{"formula": "monoclinic Sn3GeSi2N8", "sg": "Pm, no. 6", "case": "-0.8% biaxial strain in the (010) plane", "xc": "PBE+D3(BJ)", "energy relative to the unstrained cell [meV/atom]": 1.543, "mean in-plane stress, positive in tension [GPa]": -2.322}
{"formula": "trigonal WSSe", "sg": "P-3m1, no. 164", "case": "+3% shear strain between [1-100] and [11-20]", "xc": "LDA", "energy relative to the unstrained cell [meV/atom]": 4.861, "shear stress [GPa]": 2.837}
{"formula": "trigonal Y3Sc2GaN6", "sg": "P3m1, no. 156", "case": "+1.6% biaxial strain in the (11-20) plane, other dimensions held", "xc": "MACE-MPA-0 (machine-learned potential)", "energy relative to the unstrained cell [meV/atom]": 8.122, "mean in-plane stress, positive in tension [GPa]": 5.159}
{"formula": "hexagonal Ru2B3", "sg": "P63/mmc, no. 194", "case": "-1% biaxial strain in the (0001) plane", "xc": "PET-MAD-S 1.6 (machine-learned potential)", "energy relative to the unstrained cell [meV/atom]": 3.516, "mean in-plane stress, positive in tension [GPa]": -6.040}
{"formula": "Ge7Si3", "sg": "R3m", "case": "+1.6% biaxial strain in the (10-10) plane", "xc": "GFN1-xTB (tight binding)", "energy relative to the unstrained cell [meV/atom]": 5.017, "mean in-plane stress, positive in tension [GPa]": 2.077}
{"formula": "tetragonal Cd2SSe", "sg": "P-4m2, no. 115", "case": "+4.5% biaxial strain in the (001) plane, other dimensions held", "xc": "Stillinger-Weber (force field)", "energy relative to the unstrained cell [meV/atom]": 41.30, "mean in-plane stress, positive in tension [GPa]": 5.172}
{"formula": "RbZn4As3", "sg": "P4/mmm", "case": "-0.8% uniaxial strain along [110]", "xc": "CHGNet 0.3.0+D3(BJ) (machine-learned potential)", "energy relative to the unstrained cell [meV/atom]": 0.140, "uniaxial stress, positive in tension [GPa]": -0.267}
{"formula": "monoclinic Ge3Si3N8", "sg": "C2, no. 5", "case": "+1.2% uniaxial strain along [100]", "xc": "PET-OMat-S (machine-learned potential)", "energy relative to the unstrained cell [meV/atom]": 1.644, "uniaxial stress, positive in tension [GPa]": 4.110}
{"formula": "trigonal AlSbO4", "sg": "P3121, no. 152", "case": "-1.5% biaxial strain in the (0001) plane", "xc": "PET-OMAD-S (machine-learned potential)", "energy relative to the unstrained cell [meV/atom]": 0.838, "mean in-plane stress, positive in tension [GPa]": -0.587}
{"formula": "cubic BaTiO3", "sg": "Pm-3m, no. 221", "case": "+1% uniaxial strain along [110]", "xc": "PET-MAD-S 1.6 (machine-learned potential)", "energy relative to the unstrained cell [meV/atom]": 1.128, "uniaxial stress, positive in tension [GPa]": 2.809}
{"formula": "Ruddlesden-Popper Sr2TiO4", "case": "+1.5% biaxial strain in the (100) plane", "xc": "PET-MAD-S 1.6+D3(BJ) (machine-learned potential)", "energy relative to the unstrained cell [meV/atom]": 5.361, "mean in-plane stress, positive in tension [GPa]": 4.144}
{"formula": "tetragonal ZrTi3O8", "sg": "P-4m2, no. 115", "case": "-0.75% uniaxial strain along [110]", "xc": "GFN1-xTB (tight binding)", "energy relative to the unstrained cell [meV/atom]": 0.278, "uniaxial stress, positive in tension [GPa]": -1.097}
{"formula": "orthorhombic YSc2InN4", "sg": "Pmm2, no. 25", "case": "-2% biaxial strain in the (001) plane", "xc": "PET-OMAD-S (machine-learned potential)", "energy relative to the unstrained cell [meV/atom]": 12.27, "mean in-plane stress, positive in tension [GPa]": -8.214}
{"formula": "orthorhombic W5Ge3Si7", "sg": "Fmm2, no. 42", "case": "+2% uniaxial strain along [100]", "xc": "PET-MAD-S 1.6 (machine-learned potential)", "energy relative to the unstrained cell [meV/atom]": 6.705, "uniaxial stress, positive in tension [GPa]": 7.745}
{"formula": "CdSnO3", "sg": "C2/m", "case": "-2% biaxial strain in the (010) plane", "xc": "PBE", "energy relative to the unstrained cell [meV/atom]": 7.347, "mean in-plane stress, positive in tension [GPa]": -3.808}
{"formula": "Mg2SiSe6S", "case": "2D sheet, +0.75% biaxial strain in its plane", "xc": "PET-OMat-S (machine-learned potential)", "remark": "doubtful: the cells may differ in a second way, such as a distortion that only some of them made, so their differences needn't come from the stated change", "energy relative to the unstrained cell [meV/atom]": 43.51, "mean in-plane stress, positive in tension [N/m]": 2.640}
{"formula": "GaSe", "case": "2D sheet, -2% biaxial strain in its plane", "xc": "PBEsol", "energy relative to the unstrained cell [meV/atom]": 8.306, "mean in-plane stress, positive in tension [N/m]": -2.158}
{"formula": "1T-SnSe2", "case": "+2% biaxial strain in the (0001) plane", "xc": "LDA", "energy relative to the unstrained cell [meV/atom]": 6.541, "mean in-plane stress, positive in tension [GPa]": 2.014}
{"formula": "Co4Hf4Ge7", "sg": "I4/mmm", "case": "+1% biaxial strain in the (001) plane", "xc": "PET-OMat-S (machine-learned potential)", "energy relative to the unstrained cell [meV/atom]": 3.237, "mean in-plane stress, positive in tension [GPa]": 3.406}
{"formula": "rhombohedral MgScGaO4", "sg": "R3m, no. 160", "case": "+3% uniaxial strain along [0001]", "xc": "PET-OMat-S (machine-learned potential)", "energy relative to the unstrained cell [meV/atom]": 5.265, "uniaxial stress, positive in tension [GPa]": 4.788}
{"formula": "MoSTe", "case": "sheet, -2% uniaxial strain along a shortest lattice vector", "xc": "PBEsol", "energy relative to the unstrained cell [meV/atom]": 4.660, "uniaxial stress, positive in tension [N/m]": -2.409}
{"formula": "tetragonal ReMn5Pt2", "sg": "P4/mmm, no. 123", "case": "+3% biaxial strain in the (001) plane, other dimensions held", "xc": "SevenNet-l3i5 (machine-learned potential)", "remark": "doubtful: it relaxed to a cell whose proportions differ from the given one's by over 8%", "energy relative to the unstrained cell [meV/atom]": 18.63, "mean in-plane stress, positive in tension [GPa]": 7.495}
{"formula": "wurtzite ZnO", "case": "-0.8% uniaxial strain along [1-100]", "xc": "PBE", "energy relative to the unstrained cell [meV/atom]": 0.298, "uniaxial stress, positive in tension [GPa]": -0.930}
{"formula": "TiMoSeS", "sg": "P3m1", "case": "+1.5% uniaxial strain along [11-20], other dimensions held", "xc": "PET-OMAD-S (machine-learned potential)", "energy relative to the unstrained cell [meV/atom]": 2.386, "uniaxial stress, positive in tension [GPa]": 3.377}
{"formula": "AlCu", "sg": "R-3m", "case": "+0.5% uniaxial strain along [0001]", "xc": "EAM (force field)", "energy relative to the unstrained cell [meV/atom]": 0.206, "uniaxial stress, positive in tension [GPa]": 1.017}
{"formula": "trigonal In2GaAlSb4", "sg": "P3m1, no. 156", "case": "-1.2% biaxial strain in the (0001) plane", "xc": "PBEsol", "energy relative to the unstrained cell [meV/atom]": 2.954, "mean in-plane stress, positive in tension [GPa]": -1.269}
{"formula": "monoclinic Al3InN4", "sg": "Cm, no. 8", "case": "-1.5% uniaxial strain along [010]", "xc": "PET-OMat-S (machine-learned potential)", "energy relative to the unstrained cell [meV/atom]": 2.247, "uniaxial stress, positive in tension [GPa]": -4.053}
{"formula": "SnS2", "sg": "Fd-3m", "case": "+0.5% biaxial strain in the (001) plane", "xc": "PBEsol", "energy relative to the unstrained cell [meV/atom]": 0.243, "mean in-plane stress, positive in tension [GPa]": 0.325}
{"formula": "orthorhombic GeSi3O8", "sg": "Immm, no. 71", "case": "+0.75% biaxial strain in the (001) plane", "xc": "MACE-MPA-0 (machine-learned potential)", "energy relative to the unstrained cell [meV/atom]": 2.244, "mean in-plane stress, positive in tension [GPa]": 5.545}
{"formula": "trigonal Cd2Zn2S3Se", "sg": "P3m1, no. 156", "case": "+1.5% biaxial strain in the (0001) plane", "xc": "Stillinger-Weber (force field)", "energy relative to the unstrained cell [meV/atom]": 4.637, "mean in-plane stress, positive in tension [GPa]": 2.120}
{"formula": "Ga2PAs", "sg": "Cm", "case": "+3% uniaxial strain along [100], other dimensions held", "xc": "WC", "energy relative to the unstrained cell [meV/atom]": 8.427, "uniaxial stress, positive in tension [GPa]": 4.011}
{"formula": "hexagonal CoTe", "sg": "P63/mmc, no. 194", "case": "-0.75% biaxial strain in the (0001) plane", "xc": "MACE-MPA-0 (machine-learned potential)", "energy relative to the unstrained cell [meV/atom]": 1.382, "mean in-plane stress, positive in tension [GPa]": -1.683}